Computed values

Formula & System & Functional & Remark & Result \\
\hline
oxygen interstitial close to the amorphous Hf$_{0.5}$Zr$_{0.5}$O$_2$/amorphous SiO$_2$ interface & 4.0 Å into the amorphous Hf0.5Zr0.5O2 from interface 1, bonded to 3 Hf + 1 O at charge +2, bonded to 1 Hf + 1 Si at charge -2, Fermi level at the VBM of amorphous Hf0.5Zr0.5O2, against O2 molecules & HISS & one site in one model; includes a wider rearrangement of the stack; not converged with the cell's size; its depth differs with its charge; not checked against measurements & formation energy of the -1 charge state 3.73 eV; formation energy of the -2 charge state 5.04 eV \\
C on Si's site near the interface of nitrided SiO2 on the polar faces of 4H-SiC & 1.1 Å into the 4H-SiC from interface 2, the C face, (000-1), of 4H-SiC against nitrided SiO2, at a site bonded to 2 C + 2 N, Fermi level at the VBM of 4H-SiC, against graphite and Si & HSE & one site in one model; includes a wider rearrangement of the stack; its rebonding leaves an atom further out short of a bond; not converged with the cell's size; not checked against measurements & formation energy of the +2 charge state 3.07 eV \\